With DFT (PBEsol), we obtain for Ni$_8$AuPdV$_2$ [P$\bar{4}$m2, tetragonal] a volume of 11.6 Å³ per atom.
Calculations on CoFe$_5$Mn$_2$ [P3m1, trigonal] with DFT (PBEsol) yield a density of states within about 0.2 eV of the Fermi level of 1.249 states/eV per atom.